{"formula": "NiAs-type vanadium monosulfide", "xc": "GGA-PBEsol", "near-Fermi-level density of states (DOS, window half-width ≈ 0.2 eV) [states/eV per atom]": 0.715, "average electron speed at the Fermi level [10⁵ m/s]": 3.774}
{"formula": "orthorhombic TiNbGe2Si2", "sg": "F222", "xc": "revPBE", "near-Fermi-level density of states (DOS, window half-width ≈ 0.2 eV) [states/eV per atom]": 0.273}
{"formula": "monoclinic SiSn", "sg": "Cm", "case": "+1.5% [010] uniaxial strain", "xc": "SCAN", "near-Fermi-level density of states (DOS, window half-width ≈ 0.2 eV) [states/eV per atom]": 0.033}
{"formula": "orthorhombic C2Si3", "sg": "Imm2", "xc": "r²SCAN", "near-Fermi-level density of states (DOS, window half-width ≈ 0.2 eV) [states/eV per atom]": 0.302}
{"formula": "MoRuN", "sg": "I-4m2", "xc": "r²SCAN+rVV10", "near-Fermi-level density of states (DOS, window half-width ≈ 0.2 eV) [states/eV per atom]": 0.785}
{"formula": "tetragonal PdAgCu2", "sg": "P4/mmm", "case": "+0.75% equibiaxial strain in (001)", "xc": "GGA-PBEsol", "near-Fermi-level density of states (DOS, window half-width ≈ 0.2 eV) [states/eV per atom]": 0.280, "average electron speed at the Fermi level [10⁵ m/s]": 8.411, "E_strained − E_unstrained [meV/atom]": 0.332, "average in-plane stress (tensile positive) [GPa]": 0.624}
{"formula": "orthorhombic CuCdGa4Bi4", "sg": "C222", "case": "under an applied pressure of 4.5 GPa", "xc": "GGA-PBEsol", "near-Fermi-level density of states (DOS, window half-width ≈ 0.2 eV) [states/eV per atom]": 0.417}
{"formula": "rhombohedral Pd3In2PCl", "sg": "R3m", "case": "under an applied pressure of 5 GPa", "xc": "GGA-PBEsol", "near-Fermi-level density of states (DOS, window half-width ≈ 0.2 eV) [states/eV per atom]": 0.352}
{"formula": "face-centered cubic aluminum", "measured": "shear modulus = 25 GPa, Young's modulus = 71 GPa (face-centered cubic), C11 = 108.2 GPa (single crystal, 293 K, isothermal), C12 = 61.3 GPa (cubic, single crystal, 298 K)", "xc": "RPBE", "near-Fermi-level density of states (DOS, window half-width ≈ 0.2 eV) [states/eV per atom]": 0.392, "average electron speed at the Fermi level [10⁵ m/s]": 14.95, "isotropic shear modulus μ (Hill approximation) [GPa]": 31.28, "VRH Young's modulus [GPa]": 82.57, "C11 [GPa]": 111.7, "C12 [GPa]": 58.78}
{"formula": "rhombohedral zirconium carbide", "sg": "R-3m", "xc": "GGA-PBEsol", "near-Fermi-level density of states (DOS, window half-width ≈ 0.2 eV) [states/eV per atom]": 0.600}
{"formula": "orthorhombic PdPt3Si4", "sg": "Amm2", "case": "-1% [010] uniaxial strain", "xc": "GGA-PBEsol", "near-Fermi-level density of states (DOS, window half-width ≈ 0.2 eV) [states/eV per atom]": 0.141, "E_strained − E_unstrained [meV/atom]": 0.396, "axial stress under uniaxial loading (tensile positive) [GPa]": -0.766}
{"formula": "rhombohedral TiBi2AlO6", "sg": "R-3", "xc": "GGA-PBEsol", "near-Fermi-level density of states (DOS, window half-width ≈ 0.2 eV) [states/eV per atom]": 0.319}